r2SCAN run on In5GaF8 (space group I-4) (remark: has imaginary modes) finished: most negative phonon frequency = -35 cm-1, high-frequency edge of the phonon DOS = 624 cm-1, highest longitudinal-optic mode frequency at the Brillouin zone centre = 623 cm-1
r2SCAN run on La₂GeNbN₅ (space group Cmc2₁, No. 36) (remark: has imaginary modes) finished: most negative phonon frequency = -73 cm-1, high-frequency edge of the phonon DOS = 829 cm-1, highest longitudinal-optic mode frequency at the Brillouin zone centre = 828 cm-1
r2SCAN run on BiAlO₃ (space group Pnma, No. 62) (remark: has imaginary modes) finished: most negative phonon frequency = -50 cm-1, high-frequency edge of the phonon DOS = 715 cm-1
r²SCAN+U run on CuCoF5 (space group C2/c) (remark: has imaginary modes) finished: most negative phonon frequency = -42 cm-1, high-frequency edge of the phonon DOS = 689 cm-1, highest longitudinal-optic mode frequency at the Brillouin zone centre = 689 cm-1